## ZrN (Fm-3m), under a constant hydrostatic tension of 2 GPa, in shear on (110) along [1-10], other stresses relaxed, stress and strain counted from the hydrostatic state
RPBE results
remark: past the first instability in r2SCAN
τ_true at shear strain γ = 14%: 20.6 GPa
τ_true at shear strain γ = 17.5%: 21.1 GPa
τ_true at shear strain γ = 21%: 20.6 GPa